Computed values

Formula & Symmetry & System & Theory & Remark & Result \\
\hline
gas-phase reaction GeMe3Et → GeHMe3 + C2H4 & - & - & transition-state theory on ωB97M-V//PBE0-D3(BJ) & not checked against measurements & log10 of the high-pressure-limit unimolecular rate constant k∞ in s⁻¹ at 200 °C -31.0; log10 of the high-pressure-limit unimolecular rate constant k∞ in s⁻¹ at 300 °C -23.3; log10 of the high-pressure-limit unimolecular rate constant k∞ in s⁻¹ at 400 °C -17.8 \\
aqueous half-reaction [RuO2F(OH)(H2O)] + H2O + 2 H⁺ + 2 e⁻ ⇌ [RuF(OH)3(H2O)2] & - & - & LC-ωPBE-D3(BJ)/SMD//B3LYP-D4 with no outer waters & the same calculation in ωB97M-V/SMD missed its lab check; the method's mean absolute error on like measurements is 0.44 V & standard electrode potential relative to the standard hydrogen electrode (SHE) 1.34 V \\
gaseous Ru(OMe) & - & name: methoxoruthenium & r2SCAN-D4//ωB97X-D3(BJ) & not checked against measurements; a ground state's spin is unsure & adiabatic electron affinity EA_ad 0.99 eV; VDE (anion) 1.16 eV \\
amorphous InGaZnO$_4$ surface bearing 6.9 OH groups per nm² & - & reaction O-H* + HfCl4 → O-HfCl3* + HCl, 1.16 nm² supercell & ωB97M-V//r2SCAN+rVV10 & not checked against measurements; one patch of a glass that a learned potential made; the slab has a lower form & ΔE$_{rxn}$ (separated reactants → adsorbed products) -1.94 eV; reaction energy from the separated reactants to the separated products -1.53 eV; product desorption energy 0.41 eV \\
a-InGaZnO (In:Ga:Zn = 1:4:1) & - & O atom (bonded to 2 In and 2 Ga at 1.95 to 2.29 Å), sample 2, generated by quenching, no defect introduced & r²SCAN & such values missed their lab check; a learned potential made the glass & oxygen-17 quadrupolar coupling C_Q -2.53 MHz; asymmetry η$_Q$ of the quadrupole coupling tensor 0.71 \\
adsorbate-free Ir(111) & - & Cl atom (bonded to 3 Ir of the surface) of reacted WOCl4 (split into Cl3OW (on Ir) and Cl (on Ir)), θ = 0.98 nm⁻² & r2SCAN+rVV10 & other products may be lower & smallest r(Cl–Ir) to a substrate atom 2.48 Å; max. Cl-Ir bond length (adsorbate-substrate) 2.51 Å; vertical position with respect to the top non-H surface atom prior to adsorption 1.9 Å \\
loss of OAc from Ru(OAc)$_2$ to give Ru(OAc) in the gas phase & - & - & r2SCAN-D4//ωB97X-D3(BJ) & not checked against measurements & energy required to break the bond at T = 0 K 4.47 eV \\
Si dangling bond back-bonded to three Si atoms near the HfSiO$_4$/Si(001) interface & - & 0.5 Å into the Si from interface 2, the lower (001) face of Si against HfSiO4, total charge 0, reaction: Si-H → bare Si + H in a nearby bond & r2SCAN + transition-state theory with a kT/h prefactor & one path at one site in one model; the same calculation in HSE06 missed its lab check & log10(k$_{forward}$ [s⁻¹]), ZPE included, at 125 °C -16.9; log10(k$_{forward}$ [s⁻¹]), ZPE included, at 400 °C -4.5; log10 of the backward rate constant in s⁻¹, including ZPE correction, at 125 °C 6.3; log10 of the backward rate constant in s⁻¹, including ZPE correction, at 400 °C 9.3 \\
baddeleyite-type hafnia & - & Co interstitial (Co$_{i}$), charge 0, spin 1/2, about C1 symmetry, nucleus: Hf with 7 O at 2.10 to 2.26 Å and 1 Co at 2.75 Å, 2.75 Å from the atom with the most spin & PBEsol on HSE06 geometries & - & net unpaired spin inside the atomic Voronoi polyhedron -0.036 electrons \\
SiO2 on Si3N4 & - & Si atom (bonded to 1 O at 1.65 Å and 3 N at 1.65 to 1.75 Å; 1.6 Å from the defect's centre; 0.3 Å into the amorphous SiO2 from the interface) at an O vacancy (charge 0; 1.4 Å into the amorphous SiO2 from the interface) in a stack & HSE06 ΔSCF & atoms' shifts narrowly missed their lab check; one small model of the interface; atoms move off their sites; the frozen core made Si's shifts 12% too large in test molecules & Si 2p BE shift vs. the same atom without the defect -1.02 eV \\
clean (10$\bar{1}$0) surface of AlN & - & surface Al atom (bonded to 3 N, and to Br of the adsorbate; 0.1 Å above the adsorbate-free surface's top heavy atom) beside reacted HBr (split into Br (on Al) and H (on N)), θ = 1.08 nm⁻² & HSE06 ΔSCF on r2SCAN+rVV10 geometries & its lab check passed, but had no case like this; its calibration, in a metal, may not carry over; other products may be lower & Al 2p3/2 BE (vs. E$_{vac}$ of the adsorbate-free surface, one-point calibration to experiment) 78.21 eV \\
a-Si$_3$N$_4$ with 4.3 NH$_2$/nm² and 4.3 NH/nm² & - & reaction N-H* + Ru(EtCp)2 → N-Ru(EtCp)* + EtCpH (Ru(EtCp)2 = bis(ethylcyclopentadienyl)ruthenium) at a full inhibitor layer of dichlorodimethylsilane (bound by SiMe2Cl2 + H* → SiC2H6Cl* + HCl; 2.6 per nm²), less one molecule per cell,, 1.16 nm² surface unit cell, gas-phase pressure of 10 Pa & transition-state theory on rev-vdW-DF2//r2SCAN+rVV10 & not checked against measurements; its edge-sharing tetrahedra may be unusually reactive; one patch of a glass that a learned potential made; the slab has a lower form; with estimated vibrations & Arrhenius activation energy referenced to the adsorbed state at 250 °C 2.58 eV; log10(k/s⁻¹) from the adsorbed state at 250 °C -11.9; log10(k_−1/s⁻¹) for the reverse step at 250 °C 4.8; Arrhenius-form activation energy for release of the gaseous product from the surface at 250 °C 0.92 eV; decadic logarithm of the rate constant for release of the gaseous product from the surface in s⁻¹ at 250 °C 9.5; log10 of the reactive sticking coefficient at 250 °C -23.3 \\
a-TiO$_2$ with chemisorbed Ru(CO)$_3$(tmm·H) (OH: 4.1 nm⁻², bound through O, formed from Ru(tmm)(CO)$_3$ + O-H*) & - & reaction Ru(CO)3(tmm·H)* + H2 → RuH(CO)3(tmm·H)* + H* (with that H on an atom that held the fragment, and then RuC7H8O3 leaves to the gas), 1.46 nm² surface unit cell, gas-phase pressure of 10 Pa & transition-state theory on rev-vdW-DF2//r2SCAN+rVV10 & not checked against measurements; a lower path may exist; an upper limit; one patch of a glass that a learned potential made & log10(r$_{net}$ / s⁻¹) per site at 150 °C, competing reactions neglected -11.3; log10(r$_{net}$ / s⁻¹) per site at 250 °C, competing reactions neglected -8.5; log10(r$_{net}$ / s⁻¹) per site at 350 °C, competing reactions neglected -6.6; log10(r$_{net}$ / s⁻¹) per site at 450 °C, competing reactions neglected -5.2 \\
two-atom system of uncharged Cs and Bi in free space & - & lowest electronic state found, unrestricted calculation & scalar-relativistic ωB97M-V & unlike r2SCAN's & 2M_S at R = 0.7 Å 4 \\
clean copper (111) surface & - & reaction AlMe3 → AlMe2* + Me* (AlMe3 = trimethylaluminium) at a full inhibitor layer of butanethiol (bound by BuSH → C4H9S* + ½ H2; 6.1 per nm²), 1.48 nm² surface unit cell, gas-phase pressure of 10 Pa & transition-state theory on r2SCAN+rVV10 & not checked against measurements; a higher saddle may lie on the way; no saddle was found; the inhibitors move aside, over an unknown barrier; the product can fall back, so it assumes a further step that takes 1 s; the products lie above the transition state; with estimated vibrations & log10(r$_{net}$ / s⁻¹) per site at 150 °C, competing reactions neglected -43.8; log10(r$_{net}$ / s⁻¹) per site at 250 °C, competing reactions neglected -37.9; log10(r$_{net}$ / s⁻¹) per site at 350 °C, competing reactions neglected -33.8 \\
two-atom system of uncharged Li and Ca in free space & - & lowest-energy state found, μ > 0 for Ca(δ+) polarity & scalar-relativistic r2SCAN & - & dipole moment function μ(R) at R = 0.07 Å 1.58 D; dipole moment function μ(R) at R = 0.1 Å 1.79 D; dipole moment function μ(R) at R = 0.125 Å 1.38 D; dipole moment function μ(R) at R = 0.15 Å 1.25 D; dipole moment function μ(R) at R = 0.2 Å 1.04 D; dipole moment function μ(R) at R = 0.25 Å 0.88 D \\
cluster of 4 Mo atoms on the bare ZrN(100) surface & - & lowest-energy geometry found, no chemical reaction with the support & r2SCAN+rVV10 & this method missed its lab check & E$_b$/n relative to isolated adatoms (positive = attractive) 1.47 eV; ΔE for detaching one adatom to infinite separation on the surface 2.84 eV; ΔE per atom relative to bulk metal 1.83 eV; E$_{bind}$ per atom, free-atom reference (positive = stable) 4.16 eV; E$_{frag}$ (2 + 2 atoms, fragments adsorbed) 2.68 eV \\
amorphous Ta$_2$O$_5$ surface bearing 4.7 OH groups per nm² & - & reaction O-H* + Si(nPr)(OMe)3 → O-Si(nPr)(OMe)2* + MeOH (Si(nPr)(OMe)3 = trimethoxy(propyl)silane), 1.27 nm² surface unit cell, gas-phase pressure of 10 Pa & transition-state theory on ωB97M-V//r2SCAN+rVV10 & not checked against measurements; one patch of a glass that a learned potential made; other bonds change too; the slab has a lower form & Arrhenius-form activation energy for release of the gaseous product from the surface at 250 °C 0.67 eV; decadic logarithm of the rate constant for release of the gaseous product from the surface in s⁻¹ at 250 °C 9.7 \\
gaseous SnMe2(tBu) & - & name: (tert-butyl)dimethyltin & r2SCAN-D4//ωB97X-D3(BJ) & not checked against measurements & vertical IP 6.97 eV; IE_ad 6.24 eV; vertical electron affinity 0.96 eV; adiabatic electron affinity EA_ad 1.62 eV; VDE (anion) 1.93 eV \\
alpha-quartz silica & P3$_2$21 & C-Sn pair (C$_{O}$–Sn$_{Si}$), charge -1, C1 symmetry, local vibrational mode: the only one, mainly a stretch of Si-C, in a phonon gap & r²SCAN & its lab check passed, but had no case like this & change in harmonic wavenumber when the defect's carbon-12 atom is replaced by carbon-13 -24.7 cm-1; isotopic shift Δν in the harmonic approximation (³⁰Si relative to ²⁸Si at a site 1.78 Å from the C of the defect) -7.3 cm-1 \\
Cu2O & Pn-3m & vacancy of Cu next to a vacancy of Cu, in its lowest form at each charge & HSE06 & not checked against measurements & relaxation volume ΔV$_{rel}$ of the 0 charge state -13.6 Å^3 \\
the gas-phase dissociative ionization e⁻ + IrCp(C2H4)2 → Ir(C2H4)2 + Cp⁺ + 2 e⁻ & - & - & ωB97M-V//ωB97X-D3(BJ) & not checked against measurements & thermochemical threshold E$_{th}$(0 K) 12.04 eV \\
reaction CoCp(CO)2* → CoCp(CO)* + CO* on Si-terminated CoSi2(111) & - & - & harmonic transition-state theory on r2SCAN+rVV10//rev-vdW-DF2 & the same calculation in rev-vdW-DF2 missed its lab check on barriers & lg(k$_{fwd}$/s⁻¹) at 200 °C 3.1; lg(k$_{fwd}$/s⁻¹) at 300 °C 4.8; lg(k$_{fwd}$/s⁻¹) at 400 °C 6.0; log10(k$_{rev}$/s⁻¹) at 300 °C, per site at unit coverages -5.0; log10 of the reactive sticking probability at 300 °C -0.2 \\
Si-N cleavage reaction in silicon nitride wet etching by aqueous H$_2$F$_3$⁻ (model cluster Si(NHSiH$_3$)$_2$F-NHSiH$_3$) & - & 3 added explicit waters, c(etchant) = 1 mol/L, along the associative path & ωB97M-V/C-PCM//B3LYP-D4 & this method missed its lab check & G$_{rel}$ of the 3rd TS (Si-N bond-breaking step, T = 25 °C, zero at isolated reactants) 20.1 kJ mol⁻¹; ΔG$_{PC}$ relative to isolated reactants (T = 25 °C) -39.0 kJ mol⁻¹ \\
AlH(CH$_3$)Cl(ads) → AlHCl(ads) + CH$_3$(ads) on mixed-terminated (Al/Rh) RhAl(110) & - & - & harmonic transition-state theory on r2SCAN+rVV10//rev-vdW-DF2 & the same calculation in rev-vdW-DF2 missed its lab check on barriers & lg(k$_{fwd}$/s⁻¹) at 200 °C 6.4; lg(k$_{fwd}$/s⁻¹) at 300 °C 7.5; lg(k$_{fwd}$/s⁻¹) at 400 °C 8.2; log10 of the reactive sticking probability at 300 °C 0.0 \\
decomposition of chemisorbed or physisorbed AlH$_2$Cl to surface-bound AlHCl and H on Al/Ni-terminated NiAl(110) & - & - & harmonic transition-state theory on r2SCAN+rVV10//rev-vdW-DF2 & the same calculation in rev-vdW-DF2 missed its lab check on barriers & log10(k$_{rev}$/s⁻¹) at 300 °C, per site at unit coverages 9.7; log10 of the reactive sticking probability at 300 °C 0.0 \\
amorphous La2Si2O7 & - & reaction La-O + H2O → La-OH + H-O of one molecule with one La-O bond, at one 2.43 Å bond picked as typical, with the attacked La bonded to 8 O, and the leaving O to 1 Si and 2 La at angles of 108° and 157° to the bond & transition-state theory on r2SCAN+rVV10 & not checked against measurements; a learned potential made the glass; other bonds change too; rough, as the saddle's unstable mode wasn't resolved; no tunnelling or back reaction & log₁₀(k$_0$/s⁻¹) at 25 °C, with the zero-point term absorbed into the prefactor k$_0$ 13.3; log₁₀(k$_0$/s⁻¹) at 400 °C, with the zero-point term absorbed into the prefactor k$_0$ 13.0; log₁₀(k$_0$/s⁻¹) at 900 °C, with the zero-point term absorbed into the prefactor k$_0$ 13.0 \\
Ge in place of one N atom 0.8 Å below the N-terminated ε-TaN(10-11) surface & - & Ge relaxes off the site & RPBE on rescaled rev-vdW-DF2 geometries & the same calculation in rev-vdW-DF2 missed its lab check on pure metals & substitution energy (Ge taken from solid Ge, N returned to gaseous NH3 minus 3/2 H2) 1.05 eV; segregation energy relative to the equivalent site 4.8 Å below the surface (negative if this site is favored) -4.71 eV \\
6.25 cat% Al-doped polar orthorhombic HfO$_2$ (Pca21) with charge-compensating vacancies on 1.56% of the oxygen sites and dopants sequentially filling neighboring cation layers perpendicular to the c axis & - & σ = 0, Hf$_{30}$Al$_2$O$_{63}$ simulation cell, monodomain, direction 1 = longest axis, direction 3 = +P defined from the fluorite structure & r²SCAN & not checked against measurements & stiffness tensor element c$_{44}$ 80 GPa; stiffness tensor element c$_{55}$ 67 GPa; stiffness tensor element c$_{66}$ 118 GPa \\
oxygen vacancy in amorphous In–Ga–Zn–O (In:Ga:Zn = 3:1:1) & - & realization no. 8 of the 168-atom cell, electron chemical potential at the CBM, atomic reference ½O$_2$ & HSE06 (relaxed in HSE06) & a learned potential made the glass; not checked against measurements & formation energy of the energetically most favourable site, charge +2 1.23 eV; formation energy of the energetically most favourable site, charge 0 2.53 eV \\
(111) superlattice composed of the perovskites SrTiO$_3$ and SrHfO$_3$ & - & 3/1 cation-plane stacking, zero stress, P$\bar{1}$ symmetry & HSE06 on r2SCAN+rVV10 geometries & not checked against measurements & calculated energy band gap 3.8 eV \\
gas-phase dissociative electron attachment e⁻ + In(MeCp) → In⁻ + MeCp & - & - & B2GP-PLYP-D3(BJ)//ωB97X-D3(BJ) & not checked against measurements; an atom's spin-orbit lowering may be too small & thermochemical threshold E$_{th}$(0 K) 3.00 eV \\